Computed values

Compound  Space group  Method  Result
CuMg23Y6  #225  r2SCAN meta-GGA  elastic constant C11 57.2 GPa; elastic constant C12 36.5 GPa; elastic constant C44 30.9 GPa
Pt2PdMn  #123  r2SCAN meta-GGA  calculated energy gap 0.00 eV